Simulation summary

Within r2SCAN+rVV10, the (20-1) surface of Sc5SiTe5 (C2/m) is found to have a surface energy of 0.7 J/m².

Within r2SCAN meta-GGA, the (10-2) surface of Cs3InO3 (P21/c) is found to have a surface energy of 0.3 J/m².